Computed values

When a V_S[0] center (site 1 of 2) in a sheet of O5S3W4 (36-atom cell, chemical potentials of the pure elements) is calculated with DFT-LDA (remark: doubtful: it includes the strain energy of another functional's geometry), the defect formation enthalpy ΔH_f is 3.07 eV.
We ran mBJ on Cd substituting for Na in NaSi2N3 (Cmc21) (16.7% Cd) and found that its net μ_spin per cell is 1 μB and its max. atomic spin moment m_s is 0.354 μB.